Simulation summary

We ran HISS on hexagonal zinc selenide ((10-10) plane strained biaxially by -3%) and found that its calculated lowest direct band-gap energy E<sub>dir</sub> is 2.983 eV. Experimentally, unstrained ZnSe (wurtzite, P63mc) has a band gap of 2.8 eV (0 K, direct).